First-principles data

## SiO2 on Si(001), Si dangling bond (backed by three Si, a centre of the Pb family) near the interface, 0.9 Å into the Si from interface 1, total charge 0, reaction: Si• + H2 → Si-H + H
LC-ωPBE results
remark: one path at one site in one model; the released atom ends up bonded, not free; the products have a lower arrangement; the same calculation in HSE06 missed its lab check
final-state energy on the reaction path, measured from the unreacted neutral dangling bond and isolated H2: 0.19 eV